crystal, space group, system, functional, remark, surface energy [J/m²]
Pd₄Cu₃In₂ (0 1 0), "C2/m, #12", film thickness 8.1 Å, HISS, doubtful: it includes the strain energy of another functional's geometry, 1.31
ordered Mg₀.₅Hg₀.₅S (112̄0), "R3̄m, #166", film thickness 7.9 Å, r2SCAN+D3(BJ), doubtful: it includes the strain energy of another functional's geometry, 0.47
Ti₂Mo₃ (112̄0), "R3̄m, #166", film thickness 11.0 Å, EAM (force field), -, 1.81
LaAu₄AgGa₂ (112̄0), "R3̄m, #166", film thickness 6.7 Å, HSE06, doubtful: it includes the strain energy of another functional's geometry, 0.80
orthorhombic BaSiO₃ (0 0 1), -, film thickness 12.4 Å, rigid-ion Morse (force field), -, 0.53
TiIrCuAl, F-43m, "(110) surface, 10.7 Å film", LDA, doubtful: it includes the strain energy of another functional's geometry, 2.05
FePdAl2, P4/mmm, "(110) surface, 6.2 Å film", AM05, doubtful: it includes the strain energy of another functional's geometry, 2.21
Sc₄Ir₃ (0001), "R3̄m, #166", film thickness 21.9 Å, HSE06, doubtful: it includes the strain energy of another functional's geometry, 1.13